Within r2SCAN, the Mössbauer signal from 197Au nuclei in orthorhombic Sc2Pt5Au (space group #55) is found to have a quadrupolar splitting for Au of -1.14 mm/s, a gold electric field gradient (Vzz) of -10.8 ×10²¹ V/m² and an EFG asymmetry (Au) of 0.04. The Mössbauer signal from 193Ir nuclei in tetragonal Mg6Ir2Zn (space group #136) was studied in r2SCAN, where its quadrupolar splitting for Ir equals -0.89 mm/s, its iridium electric field gradient (Vzz) equals -5.39 ×10²¹ V/m² and its EFG asymmetry (Ir) equals 0.66.